Formula, System, Theory, Remark, r‡(Mo–S) for the reacting atoms [angstrom], r‡(Cl–Si) for the reacting atoms [angstrom], r‡(Mo–Cl) for the reacting atoms [angstrom], r‡(S–Si) for the reacting atoms [angstrom]
"NH2/NH-terminated amorphous Si3N4 (4.3 NH2/nm², 4.3 NH/nm²)", "reaction [C3H4F3S]* + MoCl5 → Cl* + [C3H4F3S]MoCl4 at a full inhibitor layer of CF3C2H4SH (bound by CF3C2H4SH + NH2* → C3H4SF3* + NH3; 3.4 per nm²), 1.16 nm² supercell", r2SCAN+rVV10, an unconfirmed saddle; one patch of a glass that a learned potential made; the slab has a lower form, 2.35, 2.37, 2.51, 2.62